Within HSE06+D3, S3Sb4Se2Te (P3m1, no. 156) (uniaxial [1-100] strain of +1.5%, laterally clamped) is found to have a mean distance to the nearest neighbour of 2.764 Å, a shortest distance from S to its first shell of neighbours of 2.631 Å and a longest distance from S to its first shell of neighbours of 2.927 Å.

C3Ge2Sn5 (P3m1, no. 156) (shear strain of +2.25% between the [1-100] and [11-20] directions) was studied in DFT (PBEsol), where its mean distance to the nearest neighbour equals 2.279 Å, its shortest distance from Sn to its first shell of neighbours equals 2.191 Å and its longest distance from Sn to its first shell of neighbours equals 2.300 Å.

Within DFT (r2SCAN), Co4Cu3 (I4/mmm, no. 139) (with the lattice vectors of Co4Pt3) is found to have a mean distance to the nearest neighbour of 2.569 Å and a mean distance from the Cu site to its 12 nearest neighbours of 2.656 Å.

Within DFT (r2SCAN), Al5As7Ga3P (R3m, no. 160) (with the lattice vectors of In3Al5PAs7) is found to have a mean distance to the nearest neighbour of 2.507 Å and a mean distance from the Ga site to its 4 nearest neighbours of 2.517 Å.

Within hybrid DFT (HSE06), Mg2STe6Zn5 (Cm, no. 8) (with the lattice vectors of Mg2Cd5STe6) is found to have a mean distance to the nearest neighbour of 2.703 Å and a mean distance from the Zn site to its 4 nearest neighbours of 2.754 Å.

Within r²SCAN+rVV10, Pt4STe9Zr (Cm, no. 8) (with the lattice vectors of Hf4ZrSTe9) is found to have a mean distance to the nearest neighbour of 2.656 Å and a mean distance from the Pt site to its first shell of neighbours of 2.676 Å.

CdSSn (P3m1, no. 156) (+2.4% (0001) biaxial strain, out-of-plane dimension fixed) was studied in DFT (r2SCAN), where its mean distance to the nearest neighbour equals 2.834 Å, its shortest distance from Sn to its first shell of neighbours equals 2.852 Å and its longest distance from Sn to its first shell of neighbours equals 3.142 Å.

Au2MnSc (P4/mmm, no. 123) (with the lattice vectors of ScMnPt2) was studied in DFT (PBEsol), where its mean distance to the nearest neighbour equals 2.755 Å and its mean distance from the Au site to its 12 nearest neighbours equals 2.794 Å.